{"compound": "low quartz (SiO2)", "system": "Zr–Al defect pair (Zr_Si–Al_Si), charge 0, spin 1/2, about C1 symmetry, nucleus: O with 1 Al at 1.80 Å and 1 Zr at 2.03 Å, with the most spin", "method": "r2SCAN on HSE06 geometries", "remark": "HSE06, which gave the structure, may spread the hole too far; in a test radical the isotropic part was over 25% off the all-electron value", "a_iso(¹⁷O) [MHz]": -75.4, "anisotropic ¹⁷O hyperfine coupling constant b (A∥ = a + 2b) [MHz]": -95.3}
{"compound": "polar orthorhombic (Pca21) ZrO2 with Zn on 6.25% of the cation sites and W on 6.25% of the cation sites", "system": "stress-free, one quasi-random Zr28Zn2W2O64 cell", "method": "r2SCAN+rVV10", "effective coordination number of Zn": 5.5, "average bond length lav of Zn [Å]": 2.121, "effective coordination number of Zr": 6.6, "average bond length lav of Zr [Å]": 2.139, "effective coordination number of W": 6.3, "average bond length lav of W [Å]": 1.965}
{"compound": "protonolysis reaction IrCl3(g) + HCOOH(g) → Ir(HCOO)Cl2(g) + HCl(g)", "method": "transition-state theory with Eckart tunneling on ωB97M-V//ωB97X-D3(BJ)", "remark": "this method missed its lab check on rates; overstated, as the saddle lies below the reactants; strong spin-orbit coupling is left out", "log10 of the fraction of collisions leading to reaction at 100 °C (high-pressure limit)": -3.4, "log10 of the fraction of collisions leading to reaction at 200 °C (high-pressure limit)": -3.8, "log10 of the fraction of collisions leading to reaction at 300 °C (high-pressure limit)": -4.0, "log10 of the fraction of collisions leading to reaction at 400 °C (high-pressure limit)": -4.2}
{"compound": "monoclinic HfO2", "system": "Ti–Ca defect pair (Ti_Hf–Ca_Hf), lowest formation energy configuration for each q", "method": "r²SCAN", "remark": "the pair may not be bound; the supercell may bias an open shell's anisotropy; not checked against measurements", "lowest eigenvalue of the elastic dipole tensor in charge state -3, with the Fermi level at the VBM (positive for lattice expansion) [eV]": 6.8, "middle eigenvalue of the elastic dipole tensor, charge state -3, EF at the valence band maximum (positive for lattice expansion) [eV]": 8.2, "largest eigenvalue of the defect force-dipole tensor at charge -3, with the Fermi level at the valence band edge (positive when the defect expands the lattice) [eV]": 20.5}
{"compound": "an extra Zn atom in amorphous SrTiO3", "system": "charge +2, Fermi level at mid-gap, mean over cells' lowest sites", "method": "r2SCAN+rVV10 on r2SCAN geometries", "remark": "not checked against measurements; a learned potential made the glass", "heat of solution relative to bulk Zn [eV]": -1.02, "solution energy (atomic Zn reference) [eV]": -2.70}
{"compound": "anatase TiO2 co-doped with 1 Nd and 1 Ta on Ti sites per 16 formula units", "system": "lowest in energy of the arrangements tried, cell shape and volume relaxed, space group P1", "method": "DD-PBE0 on r2SCAN+rVV10 geometries", "remark": "not checked against measurements; 4f levels left out", "calculated electronic band gap [eV]": 3.58}
{"compound": "initially clean Si(111)-(2×2) adatom–rest-atom surface after adsorption of 5.2 F atoms per nm²", "system": "removal of one surface atom as SiF2(g), periodic surface cell, 1.53 nm² in area", "method": "HSE06//r2SCAN+rVV10", "remark": "not checked against measurements; a rebuilt layer, which a real surface needn't reach; an upper bound", "removal energy at the easiest site found, with any ligands taken from the surface [eV]": 2.37}
{"compound": "H:Si0.5Ge0.5(100)-2×1 (two H per dimer, one on each atom)", "system": "reaction Si-H* + MgCp2 → Si-Mg(C5H5)* + CpH (ligand exchange on a hydrogen-ended surface), slab model with a 1.22 nm² lateral cell", "method": "rev-vdW-DF2//r2SCAN+rVV10", "remark": "not checked against measurements; one random arrangement of the alloy", "E_ads of the unreacted molecule (negative = bound) [eV]": -0.44, "energy of reaction between isolated reactants and isolated products [eV]": 0.48, "reaction energy from separated reactants to adsorbed products, before desorption [eV]": 0.18, "energy of desorption of the gaseous product [eV]": 0.30}
{"compound": "acid hydrolysis of the In–P bond in the InP cluster model In(OH)2(H2O)-PH2 by aqueous H3O⁺", "system": "without additional explicit water molecules, etchant 1 mol L⁻¹, hydrolysis route", "method": "ωB97M-V/SMD//B3LYP-D4", "remark": "this method missed its lab check; the metal has fewer neighbors than in many solids, so may react far more easily than its film; the metal may hold too few waters; with so few waters the barrier may be far off; ωB97M-V's barriers on metals are below measured ones", "Gibbs energy of activation at 25 °C taken as the largest increase from the reactants or any preceding minimum [kJ/mol]": 117.0, "log10(k_Eyring/s⁻¹) per bond at 25 °C with 1 mol/L etchant": -7.7}
{"compound": "elementary step Si2Cl6* → SiCl2SiCl3* + Cl* on the Co/Si-terminated CoSi(100) surface precovered by 1.3 iPr-amd nm⁻²", "system": "1.56 nm² cell, iPr-amd: N,N'-diisopropylacetamidinate", "method": "optB88-vdW//rev-vdW-DF2", "remark": "the same calculation in rev-vdW-DF2 missed its lab check on clean surfaces' barriers; the clean surface's cell may differ in width", "ΔEa,app (covered − clean), with gas-phase reference states [eV]": 0.15}
{"compound": "hydroxylated α-Al2O3(0001), with 15.3 bridging OH per nm²", "system": "etch step *Al + *OH + HF(g) + H2O(g) → *Al-F + H2O(g) + H2O(g) (HF turning OH into H2O, with H2O as the proton's relay), 1.37 nm² cell", "method": "transition-state theory on rev-vdW-DF2//r2SCAN+rVV10", "remark": "not checked against measurements; a lower path may exist; a surface atom is also pulled from its site; the products lie above the transition state", "log10(k/s⁻¹) from the adsorbed state at 25 °C": -14.6, "log10(k/s⁻¹) from the adsorbed state at 250 °C": -3.2, "log10(k/s⁻¹) from the adsorbed state at 600 °C": 2.9}
{"compound": "GaSb", "space_group": "F-43m, no. 216", "system": "constant hydrostatic P = 8 GPa, tension ∥ [111], other σij relaxed, σ and ε referenced to the state under P alone", "method": "r²SCAN", "remark": "on a k-mesh that may miss the band edges", "calculated energy gap Eg at tensile strain ε = 0% [eV]": 0.93, "calculated energy gap Eg at tensile strain ε = 1% [eV]": 0.84, "calculated energy gap Eg at tensile strain ε = 2.5% [eV]": 0.68, "calculated energy gap Eg at tensile strain ε = 5% [eV]": 0.42, "calculated energy gap Eg at tensile strain ε = 7.5% [eV]": 0.16, "calculated energy gap Eg at tensile strain ε = 10% [eV]": 0.00}
{"compound": "protonolysis reaction Ga(CH3)2(NH2)(g) + NH3(g) → Ga(CH3)(NH2)2(g) + CH4(g)", "method": "PW6B95-D3(BJ)//ωB97X-D3(BJ)", "enthalpy change from reactants to products at 298 K [kJ/mol]": -51.7}
{"compound": "rutile TiO2", "system": "Os on the Ti site, overall spin moment 2 μB when the defect charge is +2, 3 μB when it is +1", "method": "HISS", "remark": "depends on the cell's size", "configuration coordinate displacement ΔQ for the +2/+1 transition [amu^½ Å]": 1.73, "max. atomic displacement, +2/+1 [Å]": 0.09}
{"compound": "atomic H adsorbed on Ru/Si-terminated CsCl-type RuSi(110) precovered with 16.5 Ru per nm²", "system": "slab area 0.97 × 10⁻¹⁴ cm² per cell", "method": "optB88-vdW//rev-vdW-DF2", "remark": "the same calculation in rev-vdW-DF2 missed its lab check on clean surfaces; the program warned about an electronic state", "formation energy w.r.t. H2 gas [eV]": -0.61, "adsorption energy penalty vs. the clean surface (positive = weaker binding) [eV]": -0.42}
{"compound": "cyclo[C(CH)CHCHCHCH] adsorbed on Rh(100)", "method": "rev-vdW-DF2", "q_Bader(ads) [e]": -0.38, "work-function difference between the surface with and without the adsorbate, one adsorbate per 1.16 nm² [eV]": -0.72, "ω_max of the adsorbate (harmonic) [1/cm]": 3054}
{"compound": "TaN", "space_group": "P-62m", "system": "dissolved Pt, rich limits set by the pure elements or spontaneous vacancies, ignoring other compounds", "method": "r²SCAN", "remark": "this method missed its lab check; may not be converged with the cell's size; this route is in doubt", "Q (V_Ta mechanism, equilibrium, Ta-rich, from the most stable site) [eV]": 6.23, "N-rich equilibrium activation enthalpy of diffusion via V_Ta, with its most stable site as the zero of energy [eV]": 3.53}
{"compound": "hexagonal SiC (4H, P6₃mc) with 3.0×10²¹ Cd atoms/cm³ occupying 6.25% of the C positions", "system": "periodically repeated neutral dopants, h site coordinated by 4 Si, r2SCAN lattice constants of the pristine host, site symmetry 3m, no SOC", "method": "TASK on r2SCAN geometries", "remark": "not checked against measurements; the structure may be peculiar to so small a cell; another form is close in energy, and other methods may prefer it", "energy shift upon doping of the lowest component of the split valence band maximum [eV]": -0.266, "spectral weight in the lowest-energy level arising from valence band edge splitting [%]": 71, "change in energy with doping of the next-to-lowest level arising from valence band edge splitting [eV]": 4.449, "spectral weight (SW) of the second lowest of the levels split from the top of the valence band [%]": 9}
{"compound": "beta-Ga2O3", "system": "Zn–Si defect pair (Zn_Ga–Si_Ga), charge 0, on the Ga site with 4 O at 1.84 to 1.87 Å, atom: O with 1 Si at 1.62 Å, 1 Ga at 1.97 Å and 1 Zn at 1.99 Å, 1.6 Å from the defect", "method": "PBEsol ΔSCF on r2SCAN geometries", "remark": "such values missed their lab check", "O 1s XPS chemical shift vs. the equivalent site in the defect-free crystal [eV]": 0.19, "ΔEB(O 1s) relative to the perfect-crystal O site average [eV]": 0.30}
{"compound": "gaseous Ga(hfac)", "system": "name: (hexafluoroacetylacetonato)gallium", "method": "G0W0@ωB97X-D3(BJ)//ωB97X-D3(BJ)", "remark": "not checked against measurements", "EB of occupied level 2 (numbered from the HOMO, degenerate levels grouped) [eV]": 10.2, "EB of occupied level 3 (numbered from the HOMO, degenerate levels grouped) [eV]": 11.2, "EB of occupied level 4 (numbered from the HOMO, degenerate levels grouped) [eV]": 12.9, "EB of occupied level 5 (numbered from the HOMO, degenerate levels grouped) [eV]": 14.1, "EB of occupied level 6 (numbered from the HOMO, degenerate levels grouped) [eV]": 15.1, "EB of occupied level 7 (numbered from the HOMO, degenerate levels grouped) [eV]": 15.4}
{"compound": "amorphous InZnO_x (In/Zn = 1/2)", "system": "In atom (with a share of the trapped electrons; neighbours O at 2.11, 2.16 and 2.39 Å; nearest metal In at 3.10 Å; 3.88 Å from the defect) at an O vacancy holding one H (charge -1; as H on metal; the missing O was bonded to 2 In and 2 Zn; nearest metals Zn at 1.9 Å, In at 2.1 Å, Zn at 2.4 Å, In at 2.5 Å and Zn at 2.9 Å)", "method": "r²SCAN", "remark": "not checked against measurements; a learned potential made the glass; it may ionize in a larger cell; metals trap two of the electrons, and in HSE06 such forms are almost never as stable as charge +1; includes a lasting rearrangement of the glass; without the cell's charged background, about 0.2 eV higher per unit of positive charge; with the core hole its sign may differ", "In 1s BE shift (initial state only) vs. mean In BE of the defect-free film [eV]": 0.25, "ΔEB(In 1s, initial state) with respect to the same site in the defect-free cell [eV]": 0.07}
{"compound": "amorphous In-Ga-Zn oxide (In:Ga:Zn = 4:1:1)", "system": "O atom (bonded to 4 In; 3.30 Å from the defect) at an O vacancy holding one H (charge -1; as H on metal; the missing O was bonded to 4 In; nearest metals In at 1.9 Å, In at 1.9 Å, In at 2.2 Å, In at 2.7 Å and In at 3.9 Å)", "method": "LAK on r2SCAN geometries", "remark": "such values missed their lab check; a learned potential made the glass; it may ionize in a larger cell; metals trap two of the electrons, and in HSE06 such forms are almost never as stable as charge +1", "¹⁷O C_Q [MHz]": 2.00}
{"compound": "free-standing (100) slab of nonpolar orthorhombic (Pbcn) ZrO2 with 6 cation layers", "system": "top and bottom surfaces each with 2 H2O added per 29 Å², Miller indices of the 5.0 × 5.6 × 5.2 Å cell", "method": "one-shot HSE06 on r2SCAN+rVV10 orbitals and geometries", "remark": "not checked against measurements; the Pbcn crystal isn't quite a minimum; the bare film is only metastable; sensitive to the arrangement of H", "ΔIP vs. bare film (bulk VBM reference, mean of both surfaces) [eV]": -1.66}
{"compound": "H_i near the a-HfO2/1L-WS2 interface", "system": "6.0 Å from interface 1 in a-HfO2, bonded to 1 O for q = +1 and to 2 Hf for q = -1", "method": "HSE06+D3(BJ)", "remark": "one site in one model; shallow levels aren't counted; its depth differs with its charge", "q (stable for all EF in the 1L-WS2 gap) [e]": 1}
{"compound": "CoSi2(111) without adsorbates, its outer trilayer consisting of one Co plane between two Si planes", "system": "In atom (in CH3In; bonded to C, and to 3 Si and 3 Co of the surface) of reacted InMe3 (split into CH3In (on Co and Si), CH3 (on Co and Si) and CH3 (on Si)), areal coverage of 0.91 per square nanometer", "method": "PBEsol ΔSCF on r2SCAN+rVV10 geometries", "remark": "its lab check passed, but had no case like this; its calibration, in a metal, may not carry over; other products may be lower", "BE(In 3d5/2) relative to the Fermi edge with single-line experimental calibration [eV]": 443.99}
{"compound": "amorphous GaZnO_x (Ga/Zn = 2/1)", "system": "Zn atom (with a share of the trapped electrons; neighbours O at 1.96 and 2.08 Å; nearest metal Zn at 2.31 Å; 3.88 Å from the defect) at interstitial H (charge -1; as a hydroxyl; nearest metals Ga at 2.5 Å, Zn at 2.5 Å, Zn at 2.5 Å, Zn at 2.6 Å and Ga at 2.7 Å)", "method": "HSE06 ΔSCF on r2SCAN geometries", "remark": "not checked against measurements; a learned potential made the glass; metals trap two of the electrons; includes a lasting rearrangement of the glass; without the cell's charged background, about 0.2 eV higher per unit of positive charge", "ΔEB(Zn 2p) with respect to the pristine-film Zn average [eV]": -0.32}
{"compound": "β-Si3N4(0001) slab with 6.0 NH2 and 6.0 NH surface sites per nm²", "system": "reaction N-H* + N-Mg(C5H5)* → (N)2Mg* + CpH (later ligand exchange; following N-H* + MgCp2 → N-Mg(C5H5)* + CpH; the grafted Mg is bonded to one N and two NH2 of the surface), simulation box cross-sectional area: 1.50 nm2", "method": "rev-vdW-DF2//r2SCAN+rVV10", "remark": "not checked against measurements", "E(separated products) − E(initial state) [eV]": 1.63, "energy of reaction to the adsorbed products, without desorption [eV]": 1.11, "volatile by-product desorption energy [eV]": 0.52}
{"compound": "adsorbed CCHCO on Ir(100)", "method": "rev-vdW-DF2", "q_Bader(ads) [e]": -0.47, "work-function difference between the surface with and without the adsorbate, one adsorbate per 1.19 nm² [eV]": 0.00, "ω_max of the adsorbate (harmonic) [1/cm]": 3008}
{"compound": "zero-bias junction of FE Hf0.5Zr0.5O2(001) (Pca2_1) with Ti-terminated TiN(111) on both sides", "system": "ordered-alloy film of 8 cation layers, rocksalt TiN strained to the film lattice, monodomain with sharp interfaces, P relative to cubic fluorite, 1/6 O added per outermost cation at the top interface, P directed away from the top electrode", "method": "LDA on r2SCAN+rVV10 geometries", "remark": "the same calculation in HSE06 missed its lab check; the film became distorted at an interface", "conduction-band offset from the electrode Fermi level (P away from the interface) [eV]": 0.72, "conduction-band offset from the electrode Fermi level (P toward the interface) [eV]": 0.32}
{"compound": "Ge-Ge bond cleavage in GeH2(GeH3)-GeH3 (a cluster model of germanium) by OH⁻ in aqueous solution", "system": "direct mechanism with no adduct intermediate, 2 additional explicit waters, etchant concentration 1 mol/L", "method": "LC-ωPBE-D3(BJ)/SMD//B3LYP-D4", "remark": "this method missed its lab check; the change with temperature is unreliable; ωB97M-V's barriers for Ge and SiGe are far above those from measured etch rates", "log10(k_Eyring/s⁻¹) per bond at 80 °C with 1 mol/L etchant": -3.7}
{"compound": "bare TiN(100) surface", "system": "C atom (bonded to H and 2 C, and to Ti of the surface; one of 2 alike) of intact adsorbed CoCp(CO)2, areal coverage of 0.86 per square nanometer", "method": "r2SCAN ΔSCF on r2SCAN+rVV10 geometries", "remark": "not checked against measurements; partly dissociated, with a bond stretched by over 18%", "core-level C 1s binding-energy shift (relative to C bonded to H, 2 C and Co in gaseous CoCp(CO)2, after adding the adsorbate-free surface's work function) [eV]": -3.86, "initial-state part of the C 1s shift (relative to C bonded to H, 2 C and Co in gaseous CoCp(CO)2, after adding the adsorbate-free surface's work function) [eV]": -1.73, "final-state (screening) part of the C 1s shift (relative to C bonded to H, 2 C and Co in gaseous CoCp(CO)2, after adding the adsorbate-free surface's work function) [eV]": -2.13}
{"compound": "HfC", "space_group": "Fm-3m, no. 225", "system": "chlorine trapped by the carbon vacancy, Cl coordinated by 6 Hf, vacancy formation energy included, Cl referenced to Cl2 gas and removed C to elemental C", "method": "r²SCAN", "remark": "not checked against measurements", "energy of solution ΔE_sol (ZPE not included) [eV]": 0.32, "solution energy E_sol including zero-point energy [eV]": 0.37}